Calculated properties

We ran MS0 on CaRh6As4 in P-6m2, no. 187 and found that its density of states within about 0.4 eV of the Fermi level is 0.451 states/eV per atom.
When a (11-20)-oriented Mg2Au4AgAl surface in R-3m, no. 166 (11.4 Å film) is calculated with HSEsol (remark: doubtful: it includes the strain energy of another functional's geometry), the surface energy is 1.05 J/m2.
We ran BLYP on a neutral O interstitial in TiIrP in Pnma, no. 62 (24-atom cell) and found that its density of states within about 0.4 eV of the Fermi level is 0.400 states/eV per atom.
When Mn substituting for Ir in VIr3 in Pm-3m (1 in 24) is calculated with TM (remark: doubtful: it includes the strain energy of another functional's geometry), the substitution energy is 0.33 eV.
When HgSb2S2Cl2 in C2/m is calculated with DFT-PBEsol, the density is 5.211 g/cm³, the mean distance to the nearest neighbour is 2.702 Å, the lattice constant a is 13.91 Å, the lattice constant b is 3.837 Å, the lattice constant c is 7.310 Å and the β of the conventional cell is 108.9 °.
When La2Cu3Pd3Al in P1, no. 1 is calculated with PET-OMat-S (machine-learned potential), the formation energy is -0.52 eV/atom.
We ran MACE-MPA-0 (machine-learned potential) on Re incorporated on the Cr sublattice in Cr2GaC MAX phase (1 in 16) and found that its substitution energy is 0.37 eV.
When Ag3TaSe2Te2 in Cmm2, no. 35 is calculated with DFT (r2SCAN), the calculated widest gap near the Fermi level is 1.521 eV and the calculated gap between filled and empty levels is 1.521 eV.
When F incorporated on the O sublattice (site 8 of 8) in MgSn3Zn4O8 in Pm, no. 6 (1 in 16) is calculated with r²SCAN+D3(BJ), the lattice constant a is 6.743 Å, the lattice constant b is 4.092 Å, the lattice constant c is 9.213 Å, the mean distance from the doped site to its 4 nearest neighbours is 2.251 Å and the change in volume per atom is -1.617 %.
We ran AM05 on Pt incorporated on the Ir sublattice (14-fold site) in RuIr2NiAl4 in P4mm, no. 99 (1 in 8) and found that its density of states within about 0.4 eV of the Fermi level is 0.306 states/eV per atom.
When a freestanding sheet of SnSbTe3 in P2_1/m, no. 11 (2 layers) is calculated with r²SCAN+SOC, the calculated band gap is 0.00 eV.
We ran HISS on Sn2Si5C2Ge5 in P1, no. 1 and found that its density of states within about 0.4 eV of the Fermi level is 0.073 states/eV per atom.
When Rh6Bi3Te8Se in P1, no. 1 (middle pair) is calculated with DFT-PBEsol (remark: doubtful: the reference from which the result counts may be unsound), the interaction energy of the pair (negative for attraction) is 0.102 eV.
We ran CAM-B3LYP on vanadium incorporated on the Sr sublattice in SrWO4 in C2/c, no. 15 (1 in 4) and found that its calculated gap between filled and empty levels is 6.351 eV, its net spin moment of the cell is 3 μB and its largest spin moment on one atom is 2.689 μB.
When MgSc2SnO6 in P-3m1, no. 164 is calculated with MACE-MPA-0 (machine-learned potential) (remark: doubtful: it relaxed to a cell whose proportions differ from the given one's by over 8%), the shear modulus (Hill average) is 28.37 GPa, the Young's modulus (Hill average) is 72.13 GPa, the elastic constant C11 is 180.1 GPa, the elastic constant C12 is 89.11 GPa, the elastic constant C13 is 37.58 GPa and the elastic constant C33 is 26.94 GPa.
We ran hybrid DFT (HSE06) on a neutral Rh-on-Ge antisite in Sr2RuRhGe2 in P-4m2, no. 115 (24-atom cell) and found that its density of states within about 0.4 eV of the Fermi level is 0.350 states/eV per atom.
When a neutral Ga interstitial in YPdGa2Al4 in P4/mmm, no. 123 (32-atom cell, from the pure elements) is calculated with DFT (r2SCAN), the formation energy is 2.20 eV.
When In4N3P in P3m1, no. 156 is calculated with HSEsol, the density of states within about 0.4 eV of the Fermi level is 0.062 states/eV per atom.
We ran GW (G0W0@r²SCAN) on F incorporated on the B sublattice (4-fold site) in MgB4 in Pnma, no. 62 (1 in 32) and found that its calculated widest gap near the Fermi level is 0.714 eV and its calculated gap between filled and empty levels is 0.714 eV.
We ran DFT (r2SCAN) on vanadium incorporated on the S sublattice in RbTlS2O8 in R32, no. 155 (1 in 8) and found that its lattice constant a is 4.968 Å, its lattice constant c is 25.55 Å, its mean distance from the doped site to its 4 nearest neighbours is 1.706 Å and its change in volume per atom is 1.190 %.
We ran DFT (LDA) on the (110) surface of VSnS4 in Imma (7.4 Å film) and found that its work function is 5.82 eV.
When Zr5Fe4Rh in P4/mmm is calculated with HSE03, the calculated band gap is 0.00 eV.
We ran optB88-vdW on Ca3YPt4 in I4/mmm, no. 139 and found that its density of states within about 0.4 eV of the Fermi level is 0.302 states/eV per atom.
We ran PBEsol+DMFT on the (100) surface of CaCo2B2N in I4/mmm (3.4 Å film) and found that its largest lasting moment of a d shell in the paramagnet is 0.737 μB, its largest instantaneous moment of a d shell is 1.510 μB and its mass enhancement of the quasiparticles is 2.541.